Computed values

According to PBEsol ΔSCF on r2SCAN+rVV10 geometries, a Cl atom (in Cl5Si2; bonded to Si; accepting an H bond from S; one of 5 alike) of the adsorbed product of the step S-H* + Si2Cl6 → S-Si(SiCl3)Cl2* + HCl (SiCl3 = trichlorosilyl) on zinc-blende ZnS(110), with one H2S for each top Zn, a third of them split into SH and H (coverage 0.82 per nm²) (remark: not checked against measurements; the surface is metastable, as it has a lower form; the product may have lower forms) has a chemical shift ΔEb of the chlorine 2p3/2 binding energy relative to chlorine bonded to silicon in Si2Cl6 vapour of -1.70 eV.

According to r2SCAN on HSE06 geometries, a pair made of a P dopant on a Si site and a F dopant on an O site in hafnon (hafnium silicate) (charge +1, spin 1/2, about Cs symmetry, nucleus: O with 1 P at 1.54 Å and 2 Hf at 2.20 to 2.41 Å, 1.54 Å from the atom with the most spin, mean of 2 alike) (remark: this charge is never the stable one; in a test radical the isotropic part was over 25% off the all-electron value) has a ¹⁷O A_iso of -40.2 MHz and an anisotropic ¹⁷O hyperfine coupling constant b (A∥ = a + 2b) of -16.0 MHz.

According to r2SCAN with semicore states, a Zn atom (bonded to 4 O at 1.98 to 2.01 Å) in a-In–Ga–Zn–O with cation ratio In:Ga:Zn = 1:3:6 (melt-quench model no. 6, without defects) (remark: such values missed their lab check; a learned potential made the glass) has a nuclear quadrupole coupling constant C_Q of ⁶⁷Zn of 35.6 MHz.

At the G0W0@ωB97X-D3(BJ)//ωB97X-D3(BJ) level, gaseous ZnEt(nPr) (name: ethyl(propyl)zinc) (remark: not checked against measurements) shows a negative of the energy of occupied level 8 relative to vacuum, counted from the highest, degenerate levels grouped of 14.2 eV, a negative of the energy of occupied level 9 relative to vacuum, counted from the highest, degenerate levels grouped of 14.8 eV, a negative of the energy of occupied level 10 relative to vacuum, counted from the highest, degenerate levels grouped of 15.4 eV, a negative of the energy of occupied level 11 relative to vacuum, counted from the highest, degenerate levels grouped of 16.3 eV, a negative of the energy of occupied level 12 relative to vacuum, counted from the highest, degenerate levels grouped of 16.5 eV and a negative of the energy of occupied level 13 relative to vacuum, counted from the highest, degenerate levels grouped of 19.1 eV.

According to r2SCAN on HSE06 geometries, a pair made of a substitutional Te atom and a substitutional Al atom in silicon (charge 0, spin 1/2, about C3v symmetry, nucleus: Te with 3 Si at 2.62 Å and 1 Al at 2.69 Å, part of the defect, 2.62 Å from the atom with the most spin) (remark: the cell is far too small for this state; the isotropic part lacks core polarization; in a test radical the isotropic part was over 25% off the all-electron value) has an isotropic hyperfine constant a_iso of tellurium-125 of -2272 MHz and an anisotropic ¹²⁵Te hyperfine constant b (A∥ = a + 2b) of -36.3 MHz.

At the r2SCAN on HSE06 geometries level, a pair made of a Be dopant on a Si site and a B dopant on a Si site in 4H-silicon carbide (4H polytype, charge 0, spin 1/2, on the hexagonal site of Si and the hexagonal site of Si, about C1 symmetry, nucleus: B with 4 C at 1.60 to 1.91 Å, part of the defect, 3.54 Å from the atom with the most spin) (remark: the cell is far too small for this state) shows a ¹¹B quadrupolar coupling constant CQ of 1.79 MHz and a net unpaired spin inside the atomic Voronoi polyhedron of 0.002 electrons.

According to rev-vdW-DF2, an adatom of sulfur on the (100)-oriented tungsten surface (1.2 sulfur atoms per square nanometre, energetically most favourable site) has a maximum displacement of the host atoms of 0.40 Å and an elastic energy of the host crystal of 0.47 eV.

At the r2SCAN on r2SCAN+rVV10 geometries level, an N atom (in C4H12NSi; bonded to 2 C and Si) of the adsorbed product of the step O-H* + SiH2(NEt2)2 → O-SiH2(NEt2)* + HNEt2 on hydroxylated anatase TiO2(001), with 4.7 terminal OH per nm² (coverage 0.78 per nm²) (remark: the real surface's full reconstruction is left out; the product may have lower forms) shows a N Bader charge (ground state) of -1.58 e, a Bader charge on core-ionised N, counting the hole's positive charge of -1.34 e and a screening electrons gained by the adsorbate with the core hole (Bader count, which overstates charge transfer) of 0.11.